Relaxed structures from a DFT study of these cases:
- Rh in place of one Ti atom 0.4 Å below the Si/Ti-terminated TiSi(210) surface; axes b < c < a
- Rh in place of one Ti atom 0.8 Å below the Si/Ti-terminated TiSi(210) surface; axes b < c < a
- Rh in place of one Ti atom 3.1 Å below the Si/Ti-terminated TiSi(210) surface; axes b < c < a
- Rh in place of one Ti atom 5.1 Å below the Si/Ti-terminated TiSi(210) surface; axes b < c < a

They can include metastable forms, forms that only their symmetry keeps from distorting, and reference structures, such as a clean host or a free molecule. Many lattices were held, and may come from another functional. Learned potentials proposed many of the starting structures, and made any amorphous part.

A slab (1 Rh, 40 Si and 39 Ti atoms), relaxed in rev-vdW-DF2 with the first 24 atoms held:
80
Lattice="10.9641 0 0 -4.5495 8.8918 0 0 0 24" pbc="T T F"
Si 2.249 3.132 5.5
Si 7.063 4.437 5.5
Si -0.026 7.578 5.5
Si 4.788 8.883 5.5
Ti 0.701 1.08 5.642
Ti 4.493 4.382 5.642
Ti -1.574 5.526 5.642
Ti 2.218 8.828 5.642
Ti 3.853 1.25 6.136
Ti 8.75 2.393 6.136
Ti 1.578 5.696 6.136
Ti 6.475 6.839 6.136
Si 6.18 2.338 6.278
Si 0.03 3.644 6.278
Si 3.905 6.785 6.278
Si -2.245 8.089 6.278
Si -0.157 1.901 7.926
Si 4.657 3.206 7.926
Si -2.432 6.347 7.926
Si 2.382 7.652 7.926
Ti 2.087 3.151 8.068
Ti 6.984 4.295 8.068
Ti -0.188 7.597 8.068
Ti 4.709 8.741 8.068
Ti 1.446 0.03 8.573
Ti 6.355 1.153 8.578
Ti -0.828 4.479 8.582
Ti 4.079 5.599 8.578
Si 3.778 1.11 8.7
Si 8.594 2.411 8.702
Si 1.498 5.559 8.704
Si 6.318 6.853 8.701
Si 2.261 1.978 10.344
Si 8.411 0.679 10.367
Si 6.135 5.126 10.371
Si -0.01 6.427 10.375
Ti -0.311 1.922 10.492
Ti 4.583 3.07 10.496
Ti -2.585 6.364 10.496
Ti 2.312 7.514 10.494
Ti 7.759 3.249 10.986
Ti 1.688 4.382 10.984
Ti 5.475 7.689 10.977
Ti -0.594 8.84 10.986
Si 6.203 1.202 11.146
Si -0.88 4.327 11.15
Si -3.163 8.771 11.137
Si 3.924 5.645 11.15
Si -0.135 0.768 12.75
Si 3.757 3.889 12.766
Si -2.406 5.218 12.769
Si 1.495 8.334 12.763
Ti 2.184 1.844 12.911
Ti 8.253 0.723 12.963
Ti 5.979 5.166 12.972
Ti -0.076 6.286 12.982
Ti 5.35 2.028 13.434
Ti -0.717 3.152 13.444
Ti -2.984 7.623 13.437
Ti 3.068 6.449 13.461
Si 5.374 7.607 13.546
Si -0.69 8.795 13.533
Si 7.647 3.158 13.56
Si 1.549 4.346 13.557
Ti -0.182 0.644 15.251
Ti 3.638 3.939 15.272
Ti -2.428 5.117 15.283
Ti 1.39 8.374 15.276
Si 1.388 2.703 15.435
Si -0.899 7.185 15.448
Rh 2.964 0.801 15.466
Si 6.211 3.925 15.47
Si 3.953 8.383 15.466
Ti 7.881 1.91 15.708
Ti 0.717 5.278 15.718
Ti 5.673 6.389 15.704
Si 5.155 1.816 16.078
Si -0.865 3.171 16.11
Si 3.024 6.305 16.126
Si -3.13 7.681 16.096

A slab (1 Rh, 40 Si and 39 Ti atoms), relaxed in rev-vdW-DF2 with the first 24 atoms held:
80
Lattice="10.9641 0 0 -4.5495 8.8918 0 0 0 24" pbc="T T F"
Si 2.249 3.132 5.5
Si 7.063 4.437 5.5
Si -0.026 7.578 5.5
Si 4.788 8.883 5.5
Ti 0.701 1.08 5.642
Ti 4.493 4.382 5.642
Ti -1.574 5.526 5.642
Ti 2.218 8.828 5.642
Ti 3.853 1.25 6.136
Ti 8.75 2.393 6.136
Ti 1.578 5.696 6.136
Ti 6.475 6.839 6.136
Si 6.18 2.338 6.278
Si 0.03 3.644 6.278
Si 3.905 6.785 6.278
Si -2.245 8.089 6.278
Si -0.157 1.901 7.926
Si 4.657 3.206 7.926
Si -2.432 6.347 7.926
Si 2.382 7.652 7.926
Ti 2.087 3.151 8.068
Ti 6.984 4.295 8.068
Ti -0.188 7.597 8.068
Ti 4.709 8.741 8.068
Ti 1.44 0.028 8.577
Ti 6.348 1.152 8.57
Ti -0.833 4.476 8.579
Ti 4.077 5.596 8.568
Si 3.768 1.111 8.694
Si 8.591 2.407 8.697
Si 1.495 5.557 8.697
Si 6.315 6.851 8.699
Si 8.41 0.677 10.367
Si 2.263 1.975 10.368
Si 6.138 5.121 10.367
Si -0.011 6.42 10.373
Ti -0.313 1.923 10.495
Ti 4.586 3.065 10.49
Ti -2.585 6.367 10.493
Ti 2.315 7.505 10.496
Ti 7.75 3.241 10.973
Ti 1.681 4.383 10.977
Ti 5.474 7.687 10.976
Ti -0.601 8.831 10.968
Si 6.195 1.194 11.13
Si -0.89 4.324 11.149
Si 3.925 5.632 11.141
Si -3.167 8.767 11.143
Si 1.452 8.331 12.738
Si -0.147 0.772 12.761
Si 3.749 3.885 12.751
Si -2.428 5.217 12.768
Ti 8.221 0.713 12.966
Ti 2.192 1.818 12.956
Ti 5.956 5.171 12.954
Ti -0.09 6.265 12.97
Ti 5.333 1.973 13.425
Ti -0.737 3.168 13.448
Ti 3.048 6.475 13.409
Ti -3.034 7.602 13.446
Si 7.615 3.154 13.544
Si 1.528 4.36 13.531
Si 5.346 7.6 13.541
Si -0.753 8.781 13.54
Rh 3.578 3.909 15.099
Ti 1.309 8.337 15.244
Ti -0.21 0.632 15.271
Ti -2.483 5.065 15.284
Si 1.324 2.762 15.396
Si 6.136 3.899 15.38
Si 3.901 8.364 15.44
Si -0.985 7.164 15.461
Ti 2.93 0.811 15.677
Ti 7.829 1.912 15.701
Ti 0.659 5.292 15.688
Ti 5.599 6.369 15.688
Si 5.231 1.826 16.087
Si -0.929 3.177 16.106
Si 3.018 6.211 16.067
Si -3.214 7.642 16.139

A slab (1 Rh, 40 Si and 39 Ti atoms), relaxed in rev-vdW-DF2 with the first 24 atoms held:
80
Lattice="10.9641 0 0 -4.5495 8.8918 0 0 0 24" pbc="T T F"
Si 2.249 3.132 5.5
Si 7.063 4.437 5.5
Si -0.026 7.578 5.5
Si 4.788 8.883 5.5
Ti 0.701 1.08 5.642
Ti 4.493 4.382 5.642
Ti -1.574 5.526 5.642
Ti 2.218 8.828 5.642
Ti 3.853 1.25 6.136
Ti 8.75 2.393 6.136
Ti 1.578 5.696 6.136
Ti 6.475 6.839 6.136
Si 6.18 2.338 6.278
Si 0.03 3.644 6.278
Si 3.905 6.785 6.278
Si -2.245 8.089 6.278
Si -0.157 1.901 7.926
Si 4.657 3.206 7.926
Si -2.432 6.347 7.926
Si 2.382 7.652 7.926
Ti 2.087 3.151 8.068
Ti 6.984 4.295 8.068
Ti -0.188 7.597 8.068
Ti 4.709 8.741 8.068
Ti 1.444 0.031 8.575
Ti 6.358 1.148 8.586
Ti -0.839 4.471 8.577
Ti 4.069 5.596 8.574
Si 3.772 1.112 8.693
Si 8.596 2.397 8.702
Si 1.489 5.558 8.695
Si 6.313 6.854 8.693
Si 8.433 0.708 10.439
Si 2.271 1.971 10.369
Si 6.12 5.123 10.364
Si -0.023 6.419 10.368
Ti -0.28 1.951 10.453
Ti 4.572 3.069 10.489
Ti -2.602 6.37 10.499
Ti 2.309 7.513 10.488
Ti 7.739 3.249 10.968
Ti 1.666 4.383 10.968
Ti 5.464 7.678 10.961
Ti -0.583 8.834 10.967
Si 6.179 1.211 11.142
Si -0.905 4.321 11.142
Si 3.9 5.638 11.143
Si -3.181 8.785 11.141
Si -0.252 0.775 12.709
Si 3.714 3.864 12.75
Si -2.458 5.209 12.764
Si 1.445 8.332 12.76
Rh 8.152 0.619 13.032
Ti 2.148 1.8 12.96
Ti 5.932 5.149 12.962
Ti -0.11 6.244 12.965
Ti -0.762 3.167 13.445
Ti 3.013 6.418 13.441
Ti -3.09 7.612 13.436
Ti 5.302 1.989 13.455
Si 7.61 3.109 13.529
Si 1.513 4.326 13.546
Si 5.293 7.603 13.523
Si -0.773 8.773 13.533
Ti -0.239 0.632 15.247
Ti 3.582 3.909 15.262
Ti -2.504 5.058 15.264
Ti 1.289 8.348 15.266
Si -0.996 7.162 15.43
Si 1.289 2.72 15.45
Si 6.163 3.911 15.456
Si 3.874 8.364 15.501
Ti 5.561 6.364 15.635
Ti 2.922 0.817 15.677
Ti 7.831 1.909 15.696
Ti 0.635 5.263 15.689
Si 5.227 1.825 16.117
Si -0.963 3.166 16.109
Si 2.94 6.271 16.106
Si -3.238 7.635 16.099

A slab (1 Rh, 40 Si and 39 Ti atoms), relaxed in rev-vdW-DF2 with the first 24 atoms held:
80
Lattice="10.9641 0 0 -4.5495 8.8918 0 0 0 24" pbc="T T F"
Si 2.249 3.132 5.5
Si 7.063 4.437 5.5
Si -0.026 7.578 5.5
Si 4.788 8.883 5.5
Ti 0.701 1.08 5.642
Ti 4.493 4.382 5.642
Ti -1.574 5.526 5.642
Ti 2.218 8.828 5.642
Ti 3.853 1.25 6.136
Ti 8.75 2.393 6.136
Ti 1.578 5.696 6.136
Ti 6.475 6.839 6.136
Si 6.18 2.338 6.278
Si 0.03 3.644 6.278
Si 3.905 6.785 6.278
Si -2.245 8.089 6.278
Si -0.157 1.901 7.926
Si 4.657 3.206 7.926
Si -2.432 6.347 7.926
Si 2.382 7.652 7.926
Ti 2.087 3.151 8.068
Ti 6.984 4.295 8.068
Ti -0.188 7.597 8.068
Ti 4.709 8.741 8.068
Ti 1.466 0.047 8.546
Ti 6.361 1.147 8.577
Ti -0.843 4.467 8.579
Ti 4.064 5.594 8.576
Si 3.782 1.117 8.7
Si 8.589 2.39 8.71
Si 1.484 5.553 8.69
Si 6.336 6.88 8.74
Si 8.434 0.628 10.382
Si 2.269 1.962 10.365
Si 6.143 5.111 10.368
Si -0.023 6.41 10.364
Ti -0.309 1.922 10.482
Ti 4.591 3.083 10.492
Ti -2.579 6.347 10.489
Ti 2.281 7.497 10.488
Ti 7.75 3.221 10.973
Ti 1.683 4.375 10.967
Rh 5.472 7.679 10.996
Ti -0.593 8.82 10.966
Si 6.201 1.183 11.138
Si -0.888 4.31 11.144
Si -3.199 8.754 11.108
Si 3.939 5.668 11.171
Si -0.162 0.767 12.745
Si 3.724 3.862 12.754
Si -2.427 5.192 12.757
Si 1.463 8.296 12.756
Ti 8.21 0.695 12.97
Ti 2.168 1.769 12.96
Ti 5.944 5.122 12.974
Ti -0.095 6.237 12.961
Ti 5.321 1.977 13.43
Ti -0.757 3.132 13.432
Ti -3.031 7.564 13.428
Si 7.617 3.132 13.544
Si 1.523 4.304 13.538
Ti 3.016 6.407 13.468
Si 5.302 7.582 13.499
Si -0.746 8.757 13.532
Ti -0.215 0.595 15.233
Ti 3.594 3.88 15.265
Ti -2.485 5.054 15.264
Ti 1.316 8.329 15.266
Si 1.306 2.692 15.443
Si -0.962 7.139 15.446
Si 3.903 8.33 15.436
Si 6.182 3.885 15.456
Ti 5.595 6.321 15.633
Ti 2.942 0.792 15.677
Ti 7.873 1.869 15.676
Ti 0.669 5.234 15.692
Si 5.241 1.8 16.102
Si -0.934 3.152 16.099
Si 2.969 6.246 16.117
Si -3.21 7.601 16.083
